DFT results

Al5 In1 P4 Sb2 (P1, #1), Te dopant on a P site (Te_P) (site 2 of 4), on 1 of 12 sublattice sites by TM (remark: doubtful: it includes the strain energy of another functional's geometry) => substitution energy 1.04 eV
Ta3W3Mo (R3m), neutral Ta vacancy (next to 2 Ta and 6 W), 28-atom cell, from the pure elements by PET-OMAD-S (machine-learned potential) => energy of formation 3.56 eV
Co5 Cu1 (P-6m2, #187), (11-20) face, slab thickness = 4.9 Å by GGA-PBEsol => surface energy σ 2.80 J m-2
MnIr5 (Cmmm) by HSE (remark: doubtful: it includes the strain energy of another functional's geometry) => E_form -0.10 eV atom⁻¹
Mg2CdZnO4 (I-42m), (100) surface, 4.7 Å film by HSE => E_vac − E_VBM 6.66 eV
Ca1 O4 W1 (C2/c, #15), Lu dopant on a Ca site (Lu_Ca), on 1 of 4 sublattice sites by HSE (remark: doubtful: differences from other cells or methods may come from unequal k-meshes, smearings or other settings) => highest spin moment of any atom 0.434 Bohr magnetons
Fe2 Ni5 (R-3m, #166) by GGA-PBEsol => a 2.459 angstrom, lattice parameter c 42.42 angstrom
CdI2 (R-3m), sheet, 4 layers by LDA => E_vac − E_VBM 6.34 eV
Hf1 Si1 Ti1, film, in (101) orientation,, approximately 10 Å thick, indexed in the unit cell of the ordered structure by r²SCAN => electronic DOS in a window of about ±0.2 eV centered on the Fermi energy 1.058 states/eV per atom
Cu2 Ta1 (P6/mmm, #191), (11-20) face, slab thickness = 6.3 Å by r²SCAN => average nearest-neighbour interatomic distance 2.506 angstrom, extent of the slab's atomic coordinates along the surface normal 4.317 angstrom, separation of the closest pair of atoms 2.457 angstrom
S1 Se4 Sn4 (Cm, #8) by r²SCAN => E_form -0.38 eV atom⁻¹
Al1 Ga1 O5 Si1 (Cmc2_1, #36) by r2SCAN+D4 (remark: doubtful: it includes the strain energy of another functional's geometry) => mixing energy relative to Al2SiO5 and Ga2SiO5 in the Cmcm structure 3.969 meV atom⁻¹
Ir1 O4 W1 (I4_1md, #109) by GGA-PBEsol => volume per atom 11.0 Å^3/atom
Br6 K2 Ru1 (C2/m, #12), (001) face, slab thickness = 11.8 Å by v2-sregTM => E_vac − E_VBM 5.71 eV
Ga1 O1 Zr3 (Cmcm, #63), (100) face, slab thickness = 6.9 Å by HSE => electronic DOS in a window of about ±0.2 eV centered on the Fermi energy 0.467 states/eV per atom
Y3Se2 (R-3m), (11-20) surface, 7.8 Å film by GGA-PBEsol => electronic DOS in a window of about ±0.2 eV centered on the Fermi energy 0.943 states/eV per atom
Al4 In2 N3 P3 (P1, #1), neutral In-on-Al antisite (In_Al) (site 1 of 4), 24-atom supercell, elemental reference states by GGA-PBEsol => energy of formation 2.11 eV
Cu1 La2 Pt4 Si3 (C222, #21), Zn dopant on a Pt site (Zn_Pt) (site 1 of 3), on 1 of 12 sublattice sites by SevenNet-l3i5 (machine-learned potential) (remark: doubtful) => substitution energy 1.21 eV
BaScP2O8 (P-3m1), neutral H interstitial, 36-atom cell, from the pure elements by OFR2 (remark: doubtful: it includes the strain energy of another functional's geometry) => energy of formation -2.45 eV
CdHg4Se3Te2 (Imm2), (100) surface, 8.9 Å film by BLYP => E_vac − E_VBM 4.94 eV
Ca1 Cu4 Si3 (P4/mmm, #123), neutral Ca monovacancy (V_Ca), 32-atom supercell, elemental reference states by r²SCAN => energy of formation 3.86 eV
As1 F6 Na1 Rb2 (Fm-3m, #225), Cd dopant on a Na site (Cd_Na), on 1 of 4 sublattice sites by GGA-PBEsol (remark: doubtful) => net μ_spin per cell 0.407 Bohr magnetons, highest spin moment of any atom 0.076 Bohr magnetons
CaSnO3 (R-3), Re substituting for Sn, 1 in 8 by CAM-B3LYP => calculated electronic gap between occupied and empty levels 5.471 eV, net μ_spin per cell 3 Bohr magnetons, highest spin moment of any atom 1.812 Bohr magnetons
ordered In0.2Ga0.4Al0.4N (I4mm, #107), neutral In monovacancy (V_In), 50-atom supercell, elemental reference states by r²SCAN => energy of formation 3.67 eV